First-principles data

Formula, Space group, Method, Remark, net magnetization [μB/atom]
MnPo2, P-3m1, r2SCAN+rVV10, -, 1.07
KCaSF, Pnma, r2SCAN meta-GGA, -, 0.00
triclinic LiCrF6, P-1, r2SCAN+U+rVV10, the magnetic order is undecided, 0.12
tetragonal Ag14Te, P4/nmm, r2SCAN+rVV10, -, 0.00